DFT results

formula & space group & method & calculated direct–fundamental bandgap difference (TASK) [eV] \\
\hline
orthorhombic Sr$_{2}$Nb$_{2}$O$_{7}$ & #63 & TASK & 0.01 \\
triclinic LiAg$_{4}$F$_{7}$ & #1 & TASK & 0.08 \\
KPaO3 & Pm-3m & TASK & 0.18 \\
BaGa2Te2Se2 & Cccm & TASK & 0.08 \\
tetragonal LiCuIn$_{2}$S$_{4}$ & #82 & TASK & 0.00 \\
InSiS3 & I4/m & TASK & 0.19 \\
orthorhombic Hg$_{5}$O$_{4}$Cl$_{2}$ & #72 & TASK & 0.10 \\
ZnBe3Se4 & P-43m & TASK & 0.00 \\
orthorhombic Ga$_{2}$VO$_{4}$ & #74 & TASK & 0.15 \\